{"formula": "SiMe4 adsorbed on bare Cu(111)", "case": "non-dissociative adsorption, θ = 1.14 nm⁻²", "xc": "r²SCAN+rVV10", "shortest nonbonded distance from adsorbate H to surface Cu [Å]": 2.37}